{"formula": "amorphous InGaZnO4 (cooled at 270 K/ps)", "case": "Zn atom (bonded to 4 O and 1 H; to 4 O without the defect; 2.10 Å from the defect) at interstitial H (charge -1; as H on metal; nearest metals In at 1.8 Å, Zn at 2.1 Å, In at 2.8 Å, Ga at 3.1 Å and Zn at 3.3 Å)", "xc": "LAK on r2SCAN geometries", "remark": "such values missed their lab check; a learned potential made the glass; usually not the lowest form at this charge; includes a lasting rearrangement of the glass; the sign means little, as η is near 1", "⁶⁷Zn NMR quadrupolar coupling parameter C_Q [MHz]": -24.8}
{"formula": "amorphous In-Ga-Zn oxide (In:Ga:Zn = 1:3:6)", "case": "Zn atom (bonded to 5 O; to 4 O without the defect; 2.52 Å from the defect) at interstitial H (charge -1; as a hydroxyl; nearest metals Ga at 2.3 Å, Zn at 2.4 Å, Zn at 2.5 Å, Zn at 2.6 Å and Zn at 2.6 Å)", "xc": "DFT (r2SCAN)", "remark": "such values missed their lab check; a learned potential made the glass; metals trap two of the electrons, and in HSE06 such forms are almost never as stable as charge +1; includes a lasting rearrangement of the glass", "⁶⁷Zn NMR quadrupolar coupling parameter C_Q [MHz]": 12.6, "electric field gradient asymmetry parameter": 0.14}
{"formula": "amorphous 1:1:4 indium-gallium-zinc oxide", "case": "Zn atom (bonded to 3 O and 1 H; to 4 O without the defect; 1.75 Å from the defect) at an O vacancy holding one H (charge +1; as H on metal; the missing O was bonded to 1 Ga and 3 Zn; nearest metals Ga at 1.7 Å, Zn at 1.9 Å, Zn at 2.5 Å, Zn at 2.6 Å and Zn at 3.2 Å)", "xc": "LAK on r2SCAN geometries", "remark": "such values missed their lab check; a learned potential made the glass; includes a lasting rearrangement of the glass", "⁶⁷Zn NMR quadrupolar coupling parameter C_Q [MHz]": -30.8}
{"formula": "amorphous 5:1:6 indium-gallium-zinc oxide", "case": "Zn atom (bonded to 4 O; 3.90 Å from the defect) at an O vacancy (charge 0; the missing O was bonded to 1 In and 3 Zn; nearest metals In at 1.5 Å, Zn at 1.8 Å, Zn at 1.9 Å, Zn at 2.6 Å and Zn at 3.0 Å)", "xc": "LAK on r2SCAN geometries", "remark": "such values missed their lab check; a learned potential made the glass", "⁶⁷Zn NMR quadrupolar coupling parameter C_Q [MHz]": 26.8}